First-principles data

Task: estimate the r2SCAN meta-GGA result for Br at an interstitial site in orthorhombic IrSi (Pnma) (a further low-energy defect structure, host Si dislodged to an off-lattice position by Br taking its site, 6 Ir and 2 Si around the Br atom, which lies 0.14 Å from the closest ideal Si site).
Answer: q_Bader(Br) -0.16 e and Br Bader volume 17.3 Å³

Task: estimate the r2SCAN meta-GGA result for interstitial Br diffusion in hexagonal TaN (P-6m2) (Br on a N site with the N atom pushed out at rest, highest saddle for 3D diffusion, Br coordinated by 5 N and 5 Ta, host N and Ta displaced from lattice sites).
Answer: q_Bader(Br) -0.51 e and Br Bader volume 14.5 Å³